Task: estimate the PBEsol on HSE06 geometries result for a nearest-neighbor Mg_B–B_N pair in h-boron nitride (P63/mmc, no. 194) (at the measured lattice, charge +2, spin 1/2, about Cs symmetry, nucleus: B with 3 N at 1.53 to 1.62 Å, part of the defect and with the most spin) (remark: the sign means little, as η is near 1).
Answer: nuclear quadrupole coupling constant of ¹¹B -0.87 MHz